Computed values

RaO [P63/mmc] was studied in LDA+SOC, where its theoretical energy band gap equals 1.80 eV.
C8H6Te2 [P21/c, No. 14] was studied in TPSSh, where its theoretical energy band gap equals 2.60 eV.
NbMnRuGa [F-43m, No. 216] (biaxial ε_∥ = -3%, (001) plane) was studied in r²SCAN+rVV10, where its theoretical energy band gap equals 0.00 eV.
V5Ru4Ni [P4/mmm, No. 123] was studied in BLYP, where its theoretical energy band gap equals 0.00 eV.
MnTiF6 [P-1] was studied in r2SCAN, where its theoretical energy band gap equals 1.79 eV.
Within r2SCAN, FeGa6Ge2 [P-62m] (on the lattice of FeAl6Ge2) is found to have a theoretical energy band gap of 0.00 eV.
Within DSH, C6H5FN2 [P-1, No. 2] is found to have a theoretical energy band gap of 6.31 eV.
La2Pd4Al3Si [P-4m2, No. 115] ((100) plane strained biaxially by +2.4%, remaining dimensions unchanged) was studied in optB86b-vdW, where its theoretical energy band gap equals 0.00 eV.
Within LDA, MnPt2Sn [Fm-3m, No. 225] is found to have a theoretical energy band gap of 0.00 eV.
Within r²SCAN+SOC, Sc6AlGaO2 [Fmmm, No. 69] (uniaxial strain ∥ [010]: -0.5%) is found to have a theoretical energy band gap of 0.00 eV.
Au5Zn4Pb [P4/mmm, No. 123] (in the Au5Zn4Ge lattice) was studied in vdW-DF3-opt2, where its theoretical energy band gap equals 0.00 eV.
Pb4S3Se [Pmm2, No. 25] was studied in HSE06, where its theoretical energy band gap equals 1.48 eV.
Mg2Zn3S2O3 [P1] was studied in HSE06, where its theoretical energy band gap equals 2.96 eV.
Within LDA+U, Sr2ZrRuO6 [Fm-3m, No. 225] is found to have a theoretical energy band gap of 0.00 eV.
Within HSE06, PdAg2O [Cmcm, No. 63] is found to have a theoretical energy band gap of 0.00 eV.
Hg3ZrSe2Br6 [P21/c, No. 14] was studied in r2SCAN, where its theoretical energy band gap equals 2.42 eV.